At the PET-MAD-S 1.6 (machine-learned potential) level, ZnAu2GeS4 (I-42m, #121) shows an enthalpy of formation of -0.31 eV atom⁻¹.

At the r2SCAN+rVV10 level, Nb4Ta4As3P5 (Pm, #6) shows an average DOS within approximately ±0.4 eV of the Fermi level of 0.200 states/eV per atom.